First-principles data

Crystal & Space group & Functional & Effective mass of holes in the a–b plane [m_0] & Hole effective mass along the c axis [m_0] \\
\hline
Ca3ZnON2 & P4/mmm & r²SCAN & 0.70 & 3.3 \\
La2MnCdAs2O2 & P-4m2 & r²SCAN & 0.77 & 4.5 \\